First-principles data

We ran r2SCAN+rVV10 on Ba3In2I8 (C2/m, no. 12) and found that its theoretical minimum direct energy gap is 2.74 eV and its theoretical E_g (with SOC) is 2.53 eV.
We ran r2SCAN+U on KNi3AlSi3O10(OH)2 (P1, no. 1) and found that its average volume of potassium atoms by Bader partitioning is 21.2 Å³, its average volume of nickel atoms by Bader partitioning is 8.6 Å³, its average volume of aluminum atoms by Bader partitioning is 3.5 Å³, its average volume of hydrogen atoms by Bader partitioning is 3.1 Å³, its average volume of silicon atoms by Bader partitioning is 2.8 Å³ and its average volume of oxygen atoms by Bader partitioning is 15.3 Å³.
We ran r2SCAN on Hf2Cr3Co (C2/m, no. 12) and found that its bulk modulus B_0 is 117 GPa.
When the 119Sn Mössbauer spectrum of TiSnNbO6 (P-31c) is calculated with r2SCAN, the δ(Sn) relative to CaSnO3 or SnO2 is 0.97 mm/s, the Mössbauer quadrupole splitting of tin is 0.10 mm/s, the electric field gradient (EFG) V_zz at tin nuclei is -1.16 ×10²¹ V/m² and the tin electric field gradient (EFG) asymmetry parameter is 0.00.
When LaPdAgSn2 (I-4m2, no. 119) is calculated with r2SCAN, the mean imaginary part of the interband dielectric function from 800 to 2500 nm is 18.
We ran HSE06 on Ge2VF8 (P-1, no. 2) and found that its size of the largest magnetic moment inside any vanadium atomic sphere is 0.77 μB.
We ran r2SCAN on Mg5Pt3 (I4/mcm, no. 140) and found that its formation energy is -0.74 eV atom⁻¹.
We ran r2SCAN+rVV10 on Sr2CaBiN (P4/mmm, no. 123) and found that its E_hull is 16 meV per atom, its E_coh is 3.83 eV atom⁻¹, its calculated density is 5.50 g/cc and its E_form (SOC) is -1.126 eV atom⁻¹.